Simulation summary

Compound; Space group; System; Functional; Calculated band-gap energy [eV]; measured
ZnGeN2; R3m, #160; (11-20)-oriented surface, 8.0 Å film; HSE06; 1.4; bulk ZnGeN2 (Pna21): band gap 3.2 eV
LuOBiS2; P4/nmm; -; HSE06+D3(BJ); 1.2; -
Hf4PtS10; C2/m, #12; free-standing 2D crystal, 1 layer; N12-SX; 2.2; -
ilmenite CdSnO3; -; -; HSE06; 2.8; band gap 3.07 eV (ilmenite)